Calculated properties

Task: estimate the a learned potential (on structures that it relaxed and DFT didn't) result for TiMn2 in R-3m (ion: H, by: interstitial, directions: 1).
Answer: lowest barrier to long-range interstitial H migration from a machine-learned interatomic potential 0.17 eV